Simulation summary

r²SCAN run on trigonal InRu2O6 (P321) finished: total magnetic moment per atom = 0.0 Bohr magnetons per atom
HSE run on Mg4TeSe2S (Pmn21) finished: computed band gap Eg = 3.6 eV
r²SCAN run on TiVGaN (P-3m1) finished: modulus of rigidity (G) = 122 GPa, modulus of elasticity = 299 GPa
r²SCAN run on orthorhombic Cu6PbSn (Pmm2) finished: total magnetic moment per atom = 0.0 Bohr magnetons per atom